TaNb2Co3Ge2Si in Amm2 by DFT (PBE) (remark: doubtful: it includes the strain energy of another functional's geometry) → Nb3Co3Ge2Si–Ta3Co3Ge2Si mixing energy (P-62m endmembers as reference) -0.851 meV atom⁻¹
potassium chloride, (110) film, ≈9 Å thick, K → Cs substitution at the outermost K sites by DFT-LDA → calculated minimum direct energy gap 4.029 eV